Compound & Space group & System & Method & Bandgap of the input band structure (HSE06 with SOC) [eV] \\
\hline
SnGeTe2 & R3m & temperature: 600, bands: hse06, carriers: electrons, doping: 19 & r2SCAN's bands fitted to HSE06's (with spin-orbit coupling) & 0.46 \\
RaTaNbSe$_4$ & No. 57 & temperature: 600, bands: hse06, carriers: holes, doping: 19 & r2SCAN's bands fitted to HSE06's (with spin-orbit coupling) & 0.78 \\
CsSnAs & P63mc & temperature: 600, bands: hse06, carriers: holes, doping: 19 & r2SCAN's bands fitted to HSE06's (with spin-orbit coupling) & 0.55 \\
full-Heusler Fe$_2$TaAl & - & temperature: 300, bands: hse06, carriers: electrons, doping: 19 & r2SCAN's bands fitted to HSE06's (with spin-orbit coupling) & 1.57 \\
KBiTe$_2$ & No. 166 & temperature: 600, bands: hse06, carriers: holes, doping: 19 & r2SCAN's bands fitted to HSE06's (with spin-orbit coupling) & 0.80 \\
Ca$_3$Cu$_2$Zn$_2$P$_4$ & No. 164 & temperature: 300, bands: hse06, carriers: electrons, doping: 19 & r2SCAN's bands fitted to HSE06's (with spin-orbit coupling) & 0.64 \\
Na2ZnPbSn4 & P1 & temperature: 600, bands: hse06, carriers: holes, doping: 19 & r2SCAN's bands fitted to HSE06's (with spin-orbit coupling) & 0.37 \\
Au$_3$TaTe$_4$ & No. 215 & temperature: 600, bands: hse06, carriers: holes, doping: 19 & r2SCAN's bands fitted to HSE06's (with spin-orbit coupling) & 1.66 \\
BiScTe$_3$ & No. 15 & temperature: 600, bands: hse06, carriers: holes, doping: 19 & r2SCAN's bands fitted to HSE06's (with spin-orbit coupling) & 0.62 \\
Cu$_2$SiO$_3$ & No. 36 & - & r2SCAN's bands fitted to HSE06's (with spin-orbit coupling) & 2.91 \\
alpha-germanium(II) telluride & No. 160 & temperature: 300, bands: hse06, carriers: electrons, doping: 19 & r2SCAN's bands fitted to HSE06's (with spin-orbit coupling) & 0.61 \\
ordered Hg$_{0.75}$Zn$_{0.25}$S & No. 121 & temperature: 600, bands: hse06, carriers: holes, doping: 19 & r2SCAN's bands fitted to HSE06's (with spin-orbit coupling) & 1.03 \\
Li3ScTi4Co2Ni3Ge5 & C2 & temperature: 600, bands: hse06, carriers: holes, doping: 21 & r2SCAN's bands fitted to HSE06's (with spin-orbit coupling) & 1.14 \\
Pb2SeS & R-3m & temperature: 900, bands: hse06, carriers: electrons, doping: 19 & r2SCAN's bands fitted to HSE06's (with spin-orbit coupling) & 0.24 \\
AgCu$_3$O$_2$ & No. 72 & temperature: 900, bands: hse06, carriers: electrons, doping: 19 & r2SCAN's bands fitted to HSE06's (with spin-orbit coupling) & 1.61 \\
iron diarsenide & No. 58 & - & r2SCAN's bands fitted to HSE06's (with spin-orbit coupling) & 1.29 \\
NaSn3P3 & Pmc21 & temperature: 300, bands: hse06, carriers: holes, doping: 19 & r2SCAN's bands fitted to HSE06's (with spin-orbit coupling) & 1.67 \\
β′-molybdic anhydride & No. 14 & temperature: 900, bands: hse06, carriers: electrons, doping: 19 & r2SCAN's bands fitted to HSE06's (with spin-orbit coupling) & 2.83 \\
InAsSe & No. 62 & - & r2SCAN's bands fitted to HSE06's (with spin-orbit coupling) & 1.17 \\
Sr$_3$LaBi$_3$ & No. 9 & - & r2SCAN's bands fitted to HSE06's (with spin-orbit coupling) & 0.42 \\
V2O5 & P4/n & temperature: 900, bands: hse06, carriers: electrons, doping: 19 & r2SCAN's bands fitted to HSE06's (with spin-orbit coupling) & 2.56 \\
Ag$_2$BeGeTe$_4$ & No. 82 & temperature: 600, bands: hse06, carriers: electrons, doping: 19 & r2SCAN's bands fitted to HSE06's (with spin-orbit coupling) & 0.85 \\
CdInGaSnO$_6$ & No. 146 & temperature: 300, bands: hse06, carriers: electrons, doping: 19 & r2SCAN's bands fitted to HSE06's (with spin-orbit coupling) & 2.89 \\
discandium trisulfide & No. 70 & - & r2SCAN's bands fitted to HSE06's (with spin-orbit coupling) & 1.96 \\
indium antimonate & No. 14 & temperature: 300, bands: hse06, carriers: electrons, doping: 19 & r2SCAN's bands fitted to HSE06's (with spin-orbit coupling) & 2.75 \\
CuIn5Te8 & I-4m2 & temperature: 600, bands: hse06, carriers: holes, doping: 19 & r2SCAN's bands fitted to HSE06's (with spin-orbit coupling) & 0.76 \\
zinc diarsenide & No. 92 & temperature: 600, bands: hse06, carriers: electrons, doping: 19 & r2SCAN's bands fitted to HSE06's (with spin-orbit coupling) & 1.71 \\
alpha-diarsenic tritelluride & - & temperature: 300, bands: hse06, carriers: holes, doping: 19 & r2SCAN's bands fitted to HSE06's (with spin-orbit coupling) & 0.58 \\
NiAs-type magnesium polonide & - & - & r2SCAN's bands fitted to HSE06's (with spin-orbit coupling) & 0.16 \\
PbS$_3$ & No. 11 & - & r2SCAN's bands fitted to HSE06's (with spin-orbit coupling) & 0.43 \\
In4S3 & C2/m & temperature: 900, bands: hse06, carriers: holes, doping: 19 & r2SCAN's bands fitted to HSE06's (with spin-orbit coupling) & 1.71 \\
TlScSe2 & P63/mmc & temperature: 900, bands: hse06, carriers: electrons, doping: 19 & r2SCAN's bands fitted to HSE06's (with spin-orbit coupling) & 0.91 \\